Simulation summary

With DFT-HSE06, we obtain for Ba2Mg2As2O in I4/mmm (remark: without LO-TO splitting) a highest zone-center phonon frequency of 400 cm⁻¹.
With DFT-HSE06, we obtain for NaRuPb2O6 in R3 (remark: doubtful: it relaxed to a cell whose proportions differ from the given one's by over 8%; without LO-TO splitting) a highest zone-center phonon frequency of 659 cm⁻¹.